Simulation summary

crystal, system, theory, remark, Rh 3d5/2 core-level binding energy relative to E_F (calibrated against one experimental peak) [eV], Rh 3d5/2 CLS relative to the substrate component [eV]
bare Rh(111), "surface Rh atom (bonded to 9 Rh, and to Cl of the adsorbate; level with the adsorbate-free surface's top heavy atom; one of 3 alike) beside intact adsorbed SiCl4, coverage 1.01 per nm²", RPBE ΔSCF on r2SCAN+rVV10 geometries, "its lab check passed, but had no case like this; at best metastable, as a reacted form is lower", 306.77, -0.45